SCAN gives WCo2Al in Fm-3m, cubic (spins alternating (001) planes) (remark: doubtful: it includes the strain energy of another functional's geometry) a total energy with respect to the ferromagnetically initialised solution of 158.9 meV per Co atom.
GW (G0W0@PBE) predicts that KBiTe2 in R-3m, rhombohedral has a theoretical energy gap of 1.6 eV.
GGA-PBE predicts that alpha-NbPd3 (-2.4% biaxial strain in the (100) plane) has a density of states within about 0.2 eV of the Fermi energy of 0.482 states/eV per atom, a Fermi velocity averaged over the Fermi surface of 4.473 10⁵ m/s, an E_strained − E_unstrained of 14.64 meV per atom and an average in-plane normal stress (+ tensile, − compressive) of -6.602 GPa.
GGA-PBEsol predicts that cubic Li3Bi in Fm-3m, cubic has a volume of 19 Å3/atom.
PET-OMat-S+D3(BJ) (machine-learned potential) predicts that ordered Zn0.25Cd0.75O in P-43m, cubic (-0.5% biaxial strain in the (001) plane) has a volume of 15 Å3/atom.
LDA gives ZrN in P63/mmc, hexagonal a density of states within about 0.2 eV of the Fermi energy of 0.275 states/eV per atom and a Fermi velocity averaged over the Fermi surface of 4.607 10⁵ m/s.
Tersoff (force field) predicts that wurtzite SiGe in P63mc (+1.5% biaxial strain in the (0001) plane) has a volume of 22 Å3/atom.
PBE+U gives CsRbCrF6 in Cmcm, orthorhombic a formation energy per atom of -3.0 eV/atom.
GGA-PBEsol predicts that a sheet of Sn3MgO4 (+1.5% biaxial strain in its plane) (remark: doubtful) has an IP of 4.7 eV.
LDA predicts that CdGe2I6 in P-3m1, trigonal has a theoretical energy gap of 1.8 eV.
GLLB-SC predicts that NaAgNb2O6 in R3, rhombohedral (at 2 GPa) has a theoretical energy gap of 4.2 eV.
PET-OMat-S (machine-learned potential) predicts that Ag5NiSn2 in Pmm2, orthorhombic has a volume of 18 Å3/atom.